With r2SCAN+U shifted to the HSE06 gap, we obtain for Ba4CoTi2O10 (Cmce) a RI at 589 nm (along a) of 2.14, a n_b(589 nm) of 2.22 and a n (E ∥ c, λ = 589 nm) of 2.23.

With r2SCAN+rVV10 shifted to the HSE06 gap, we obtain for Sr2Mg2Bi3 (C2/m) a n at 589 nm along the indicatrix axis 60° from the crystallographic c axis of 3.68, a n_b(589 nm) of 3.84 and a refractive index at 589 nm in a direction 25° from the a axis of 3.98.

With r2SCAN+rVV10 shifted to the HSE06 gap, we obtain for SrBi2O7B2 (P63/m, No. 176) a n_⊥c (λ = 589 nm) of 2.22 and a n (E ∥ c, λ = 589 nm) of 2.13.

With r2SCAN+rVV10 shifted to the HSE06 gap, we obtain for C2H8I2N4S2 (C2/c, No. 15) a refractive index at 589 nm in a direction 28° from the a axis of 1.79, a n_b(589 nm) of 2.22 and a n at 589 nm along the indicatrix axis 52° from the crystallographic c axis of 2.44.

Calculations on PaOSeCl (R3m) with r2SCAN+rVV10 shifted to the HSE06 gap yield a n_⊥c (λ = 589 nm) of 3.24 and a n (E ∥ c, λ = 589 nm) of 2.76.

Calculations on HfAg2Tl2Te4 (C2/m, No. 12) with r2SCAN shifted to the HSE06 gap with spin–orbit coupling yield a refractive index at 589 nm in a direction 21° from the a axis of 4.15, a n_b(589 nm) of 4.16 and a n at 589 nm along the indicatrix axis 43° from the crystallographic c axis of 4.53.

Calculations on IrAg2Cl2F4 (P-1, No. 2) with r2SCAN shifted to the HSE06 gap yield a refractive index at 589 nm in a direction 27° from the a axis of 1.82, an index of refraction at 589 nm along a principal axis tilted 39° from b of 1.98 and a n at 589 nm along the indicatrix axis 57° from the crystallographic c axis of 2.04.

Calculations on Lu2GeO5 (C2/c) with r2SCAN shifted to the HSE06 gap yield a n_b(589 nm) of 1.85, a refractive index at 589 nm nearly normal to the ab plane of 1.87 and a refractive index at 589 nm in a direction 6° from the a axis of 1.88.